DFT results

formula & symmetry & system & functional & remark & γ (relative to bulk and molecular H2) [J m⁻²] \\
\hline
trigonal SiGe & P3m1 & (11-20)-oriented surface, H-terminated 4.0 Å slab & RPBE & doubtful: it includes the strain energy of another functional's geometry & 0.085 \\